DFT results

compound  symmetry  system  method  remark  result
Hf4NbVSe6Te6  P1, triclinic  -  rVV10  -  spin polarization P close to the Fermi level 30.93 %
BaAl2Ga2O7  P63/m  at 1.5 GPa  r2SCAN+rVV10+SOC  -  volume 12.0 Å^3/atom
SrPt2Zn3  C2/m  -  vdW-DF-C09  -  density of states N(E) averaged over approximately EF ± 0.4 eV 0.354 states/eV per atom
CuAlSiTe4  I-4, tetragonal  -  HSE  -  calculated E_gap 1.79 eV
BaSr2CdTe4  P2/m  -  GGA-PBEsol  -  directional harmonic mean hole mass ⟨1/mh*⟩⁻¹ 0.267 m0; Hill shear modulus 15.18 GPa; VRH Young's modulus 39.84 GPa; Voigt-Reuss-Hill Poisson ratio ν_VRH 0.312; speed of sound (longitudinal, polycrystalline) 3.196 km/s
La4IrSeS2  P2/m  +2.4% uniaxial strain along [001], other dimensions held  GGA-PBEsol  -  calculated E_gap 0.00 eV
MnLi4Au  Cmmm, orthorhombic  -  HSE  not the ground state  total magnetic moment per atom 0.00 μB/atom
RuPt  P4/mmm, tetragonal  [001]–[100] shear strain: +2.25%  r²SCAN  -  calculated E_gap 0.00 eV
sodium zinc arsenate  I-4, tetragonal  -  GGA-PBEsol  doubtful  directional harmonic mean hole mass ⟨1/mh*⟩⁻¹ 3.057 m0
MgZnHg2Te4  I-42m, tetragonal  -  MACE-MPA-0 (machine-learned potential)  -  volume 34.6 Å^3/atom
NbAlCo  P6_3/mmc, hexagonal  constrained to the NbRuCo lattice  GGA-PBEsol  -  C33 341.4 GPa; C44 80.41 GPa; largest local spin magnetic moment μ_spin 0.000 μB; Voigt-Reuss-Hill Poisson ratio ν_VRH 0.351; speed of sound (longitudinal, polycrystalline) 6.596 km/s; transverse acoustic velocity vT in polycrystalline form 3.156 km/s
NiMo5  Cmmm, orthorhombic  -  SevenNet-l3i5 (machine-learned potential)  -  enthalpy of formation 0.04 eV atom⁻¹